| Formula | Symmetry | System | Theory | Remark | Result |
|---|---|---|---|---|---|
| hexagonal YCuP | P6₃/mmc, #194 | - | DFT-r2SCAN | - | density of states within about 0.4 eV of the Fermi level 0.438 states/eV per atom |
| tetragonal Hf₂RuGe₂ | P4/mbm, #127 | neutral Hf vacancy, 30 atoms/cell | DFT-HSE06 | - | density of states within about 0.4 eV of the Fermi level 0.361 states/eV per atom |
| hexagonal Sc₃ZnO | P6₃/m, #176 | neutral O vacancy, 30 atoms/cell | DFT-PBEsol | - | density of states within about 0.4 eV of the Fermi level 0.924 states/eV per atom |
| Sn3Ge4 | R-3m | As substituting for Ge (site 2 of 4), 1 in 24 | DFT-HSE06 | - | density of states within about 0.4 eV of the Fermi level 0.115 states/eV per atom |
| rhombohedral Zr₂Ir₃In₂ | R3̄m, #166 | Pt substituting for Ir (11-fold site), x_Pt = 8.33% | r2SCAN+SOC | - | density of states within about 0.4 eV of the Fermi level 0.313 states/eV per atom |
| BaLaO | P4/nmm | Gd substituting for La, 1 in 8 | DFT-HSE06 | doubtful: the cell isn't fully relaxed | density of states within about 0.4 eV of the Fermi level 0.620 states/eV per atom; spin polarisation near the Fermi level 8.79 %; net spin moment of the cell 7.907 μB; largest spin moment on one atom 6.976 μB |
| monoclinic Zr₃Ti₅Si₄ | Pm, #6 | - | DFT-PBEsol | - | density of states within about 0.4 eV of the Fermi level 0.683 states/eV per atom; energy of mixing from Zr2Si and Ti2Si in the I4/mcm structure 43.57 meV/atom |
| hexagonal Nb₃V₂N₅ | P6̄m2, #187 | - | r2SCAN+D3(BJ) | - | density of states within about 0.4 eV of the Fermi level 0.170 states/eV per atom |
| trigonal TaMo₃S₇Te | P3m1, #156 | - | rMS-RPBEl | - | density of states within about 0.4 eV of the Fermi level 0.241 states/eV per atom |
| orthorhombic CuGe₂P₃ | Imm2, #44 | neutral P self-interstitial, 30 atoms/cell | DFT-PBEsol | - | density of states within about 0.4 eV of the Fermi level 0.150 states/eV per atom |
| monoclinic Hf₃Ta₄NbC₈ | P2/m, #10 | Zr substituting for Ta (site 1 of 3), 1/8 substitution | DFT-r2SCAN | - | density of states within about 0.4 eV of the Fermi level 0.253 states/eV per atom |
| monoclinic HfZrNb₂S₈ | C2/m, #12 | neutral Nb antisite on the S site (site 4 of 4), 24 atoms/cell | vdW-DF | - | density of states within about 0.4 eV of the Fermi level 0.425 states/eV per atom |